Calculations on the reaction Si-N + HF → Si-F + H-N of one molecule with one Si-N bond in Si-rich hydrogenated amorphous silicon nitride (a-SiN:H, 13 at.% H, Si52N56H16 supercell) (at one 1.79 Å bond picked for a low product, with the attacked Si bonded to 3 N and 1 Si, and the leaving N to 3 Si at angles of 111° and 128° to the bond, in the product) with r²SCAN+rVV10 (remark: the glass is a bond-switching model) yield a Si–N distance (attacked atom to leaving atom) of 2.54 Å, an internuclear distance r between the attacked silicon and the fluorine of the attacking molecule of 1.65 Å, an interatomic distance between the reacting molecule's F and the migrating H of 2.75 Å and a distance between the leaving N and the transferred H of 1.02 Å.
Calculations on the reaction Si-N + HF → Si-F + H-N of one molecule with one Si-N bond in amorphous Si2N2O (at one 1.75 Å bond picked as typical, with the attacked Si bonded to 2 O and 2 N, and the leaving N to 3 Si at angles of 131° and 132° to the bond, in the product) with r²SCAN+rVV10 (remark: a learned potential made the glass) yield a Si–N distance (attacked atom to leaving atom) of 3.21 Å, an internuclear distance r between the attacked silicon and the fluorine of the attacking molecule of 1.58 Å, an interatomic distance between the reacting molecule's F and the migrating H of 2.39 Å and a distance between the leaving N and the transferred H of 1.01 Å.
Calculations on the reaction Si-N + H2 → Si-H + H-N of one molecule with one Si-N bond in Si3N4 with an amorphous structure (molecular precursor state for attack at Si bonded to 4 N, leaving N bonded to 3 Si at 108° and 123° to the target bond, a single 1.79 Å bond selected for low TS energy) with r²SCAN+rVV10 (remark: a learned potential made the glass) yield a Si–N distance (attacked atom to leaving atom) of 1.79 Å, a r(Si_attacked–H_mol) for the molecule's attacking atom of 2.89 Å, an interatomic distance between the reacting molecule's attacking H and the migrating H of 0.75 Å and a distance between the leaving N and the transferred H of 2.93 Å.
Calculations on the reaction Si-N + HCl → Si-Cl + H-N of one molecule with one Si-N bond in hydrogenated amorphous silicon carbonitride (a-SiCN:H, 39 at.% H, Si36N22C28H54 cell) (at one 1.77 Å bond picked for a low transition state, with the attacked Si bonded to 2 N and 2 C, and the leaving N to 1 H and 2 Si at angles of 116° and 118° to the bond, in the product) with r²SCAN+rVV10 (remark: the glass is a bond-switching model; the molecule falls apart with no barrier; the attacked bond doesn't fully break) yield a Si–N distance (attacked atom to leaving atom) of 2.08 Å, an internuclear distance r between the attacked silicon and the chlorine of the attacking molecule of 2.26 Å, an interatomic distance between the reacting molecule's Cl and the migrating H of 2.51 Å and a distance between the leaving N and the transferred H of 1.03 Å.
Calculations on the reaction Si-N + NH3 → Si-NH2 + H-N of one molecule with one Si-N bond in Hf2Si2O5N2 with an amorphous structure (at one 1.78 Å bond picked for a low transition state, with the attacked Si bonded to 2 O and 2 N, and the leaving N to 1 Si and 3 Hf at angles of 98°, 112° and 136° to the bond, in the product) with r²SCAN+rVV10 (remark: a learned potential made the glass; other bonds change too) yield a Si–N distance (attacked atom to leaving atom) of 3.27 Å, an internuclear distance r between the attacked silicon and the nitrogen of the attacking molecule of 1.70 Å, an interatomic distance between the reacting molecule's N and the migrating H of 1.66 Å and a distance between the leaving N and the transferred H of 1.07 Å.
With r²SCAN+rVV10, we obtain for the reaction Si-N + H2 → Si-H + H-N of one molecule with one Si-N bond in hydrogenated silicon nitride glass (SiN:H, H atomic fraction 20%) represented by Si44N62H26 (reaction product for a single bond of length 1.75 Å selected for low TS energy, target Si bound to 4 N, departing N bound to 3 Si at 116° and 133° from the bond) (remark: the glass is a bond-switching model; the attacked bond doesn't fully break) a Si–N distance (attacked atom to leaving atom) of 2.16 Å, a r(Si_attacked–H_mol) for the molecule's attacking atom of 1.46 Å, an interatomic distance between the reacting molecule's attacking H and the migrating H of 3.23 Å and a distance between the leaving N and the transferred H of 1.02 Å.